{"formula": "the gas-phase dissociative electron attachment e⁻ + Mo(CO)(NH3) → Mo(CO)⁻ + NH3", "xc": "PBE0-D3(BJ)//ωB97X-D3(BJ)", "remark": "not checked against measurements; a ground state's spin is unsure", "reaction threshold energy from thermochemistry at 0 K [eV]": 0.42}
{"formula": "HfF⁻ + NH3 channel of dissociative attachment to HfF(NH3) in the gas phase", "xc": "ωB97M-V//ωB97X-D3(BJ)", "remark": "not checked against measurements", "reaction threshold energy from thermochemistry at 0 K [eV]": 0.86}
{"formula": "gas-phase dissociative electron attachment e⁻ + TaCl4(SMe) → TaCl3(SMe) + Cl⁻", "xc": "PBE0-D3(BJ)//ωB97X-D3(BJ)", "remark": "not checked against measurements", "reaction threshold energy from thermochemistry at 0 K [eV]": 0.10}
{"formula": "CF3CH2⁻ + CF3 channel of dissociative attachment to CF3CH2CF3 in the gas phase", "case": "parent molecule: 1,1,1,3,3,3-hexafluoropropane", "xc": "ωB97M-V//ωB97X-D3(BJ)", "remark": "not checked against measurements", "reaction threshold energy from thermochemistry at 0 K [eV]": 2.76}